DFT results

## L10 iron palladium
MACE-MPA-0 (machine-learned potential) results
K0: 168 GPa

## C1 Mn6 N1 Ni2 (No. 123)
PET-OMat-S (machine-learned potential) results
K0: 93 GPa

## Al1 Ga1 In1 P3 (No. 156)
PBEsol results
K0: 78 GPa

## potassium cadmium trichloride (No. 221)
PW91 results
K0: 31 GPa

## N5 Sc4 Y1 (No. 12)
PET-MAD-S 1.6 (machine-learned potential) results
K0: 179 GPa

## As1 Cd2 I1 (No. 160), on the lattice of Cd2AsBr
optB88-vdW results
K0: 34 GPa

## Ba8 Bi4 H2 O1 (No. 139)
MACE-MPA-0 (machine-learned potential) results
K0: 27 GPa

## ordered Hf0.5Zr0.5 (No. 166)
PBEsol results
K0: 103 GPa

## Bi1 Cl1 O2 Sr1 (No. 63)
PET-OMat-S+D3(BJ) (machine-learned potential) results
K0: 43 GPa

## In4 N3 P1 (No. 215)
GFN1-xTB (tight binding) results
K0: 73 GPa

## C1 Ge1 Sn1 Ta1 (No. 156)
SevenNet-l3i5 (machine-learned potential) results
K0: 95 GPa

## AlPO4 (I-4)
PBEsol results
K0: 20 GPa
observed: AlPO4 (berlinite, P3121): bulk modulus = 29.3 GPa (298 K, adiabatic, constant electric field)

## Cd1 Mg2 Se4 Zn1 (No. 166)
MACE-MPA-0 (machine-learned potential) results
K0: 63 GPa

## cubic calcium fluoride
PBEsol results
K0: 87 GPa
observed: bulk modulus = 81 GPa (fluorite, isothermal, zero pressure)

## B1 N4 Sc1 Y2 (No. 8)
PBEsol results
K0: 83 GPa

## ordered Sn0.5Si0.5O2 (No. 9)
MACE-MPA-0+D3(BJ) (machine-learned potential) results
K0: 7 GPa